Simulation summary

With r2SCAN+U+rVV10, we obtain for MnBiCl6 (C2, monoclinic) a modulus of the Mn atomic spin moment with SO coupling of 3.76 μB and a total spin mag. moment incl. SO coupling of 4.00 μB per formula unit. Calculations on Pu3IBr7 (Cm, monoclinic) with r2SCAN+rVV10 yield a modulus of the Pu atomic spin moment with SO coupling of 4.88 μB and a total spin mag. moment incl. SO coupling of 15.57 μB per formula unit. With r2SCAN+rVV10, we obtain for FeMnTe2 (P-4m2, tetragonal) a modulus of the Mn atomic spin moment with SO coupling of 3.98 μB and a modulus of the Fe atomic spin moment with SO coupling of 3.21 μB. With DFT (r2SCAN), we obtain for NiTlO3 (Pnma, orthorhombic) a modulus of the Ni atomic spin moment with SO coupling of 0.97 μB and a total spin mag. moment incl. SO coupling of 1.00 μB per formula unit. Calculations on Gd2SiI2 (P-3m1, trigonal) with r2SCAN+rVV10 yield a modulus of the Gd atomic spin moment with SO coupling of 7.03 μB. Calculations on NiPtF2 (R-3m) with r2SCAN+rVV10 yield a modulus of the Ni atomic spin moment with SO coupling of 1.67 μB, a modulus of the Pt atomic spin moment with SO coupling of 0.40 μB and a total spin mag. moment incl. SO coupling of 2.40 μB per formula unit. Calculations on HfNb2Te6 (C2/m) with r2SCAN+rVV10 yield a modulus of the Nb atomic spin moment with SO coupling of 0.44 μB. Calculations on FeVTe2 (Pmna) with r2SCAN+rVV10 yield a modulus of the Fe atomic spin moment with SO coupling of 2.88 μB and a modulus of the V atomic spin moment with SO coupling of 2.09 μB. Calculations on InGdI6 (C2, monoclinic) with r2SCAN+rVV10 yield a modulus of the Gd atomic spin moment with SO coupling of 6.98 μB and a total spin mag. moment incl. SO coupling of 6.98 μB per formula unit. With r2SCAN+rVV10, we obtain for CuBiGdO4 (I4mm, tetragonal) a modulus of the Gd atomic spin moment with SO coupling of 6.85 μB and a modulus of the Cu atomic spin moment with SO coupling of 0.48 μB. Calculations on KPuSnS3 (P21/m) with r2SCAN+rVV10 yield a modulus of the Pu atomic spin moment with SO coupling of 4.52 μB and a total spin mag. moment incl. SO coupling of 4.84 μB per formula unit. With r2SCAN+rVV10, we obtain for Cr3TiTe8 (R-3m) a modulus of the Cr atomic spin moment with SO coupling of 2.95 μB, a modulus of the Te atomic spin moment with SO coupling of 0.14 μB and a total spin mag. moment incl. SO coupling of 7.70 μB per formula unit. Calculations on double perovskite ReFeCa2O6 with DFT (r2SCAN) yield a modulus of the Fe atomic spin moment with SO coupling of 3.73 μB, a modulus of the Re atomic spin moment with SO coupling of 0.68 μB and a total spin mag. moment incl. SO coupling of 3.05 μB per formula unit. With r2SCAN+U+rVV10, we obtain for LiMnI4 (P2/m) a modulus of the Mn atomic spin moment with SO coupling of 4.40 μB and a total spin mag. moment incl. SO coupling of 4.24 μB per formula unit. With r2SCAN+rVV10, we obtain for Pu2NBr3 (C2/m, monoclinic) a modulus of the N atomic spin moment with SO coupling of 0.18 μB and a total spin mag. moment incl. SO coupling of 9.71 μB per formula unit. With DFT (r2SCAN), we obtain for Pt2NiO6 (P-31m, trigonal) a modulus of the Ni atomic spin moment with SO coupling of 1.74 μB, a modulus of the Pt atomic spin moment with SO coupling of 0.22 μB, a modulus of the O atomic spin moment with SO coupling of 0.24 μB and a total spin mag. moment incl. SO coupling of 3.83 μB per formula unit. Calculations on Pu3LiBr8 (R-3m, rhombohedral) with r2SCAN+rVV10 yield a modulus of the Pu atomic spin moment with SO coupling of 5.12 μB and a total spin mag. moment incl. SO coupling of 16.58 μB per formula unit.